Simulation summary

Compound; Space group; System; expt.; Functional; Result
Cr₂SeTe; No. 187; -; -; DFT (PBE); "D(E) averaged from about 0.2 eV below to about 0.2 eV above EF 0.495 states/eV per atom; mean Fermi velocity ⟨vF⟩ 3.280 10⁵ m/s; spin polarization around the Fermi energy 57.12 %; largest local spin magnetic moment μ_spin 3.613 μ_B"
Ni3Fe; R-3m; +1% uniaxial strain along [11-20]; unstrained Ni3Fe (phase not stated): ordered moment 2.97 μB (for Fe, ordered alloy, order about 0.9 assumed, neutron diffraction); DFT (PBEsol); "D(E) averaged from about 0.2 eV below to about 0.2 eV above EF 1.220 states/eV per atom; mean Fermi velocity ⟨vF⟩ 2.664 10⁵ m/s; spin polarization around the Fermi energy -65.03 %; largest local spin magnetic moment μ_spin 2.387 μ_B; strain energy Es 0.793 meV/atom; stress along the uniaxial loading direction (positive for tension) 2.385 GPa"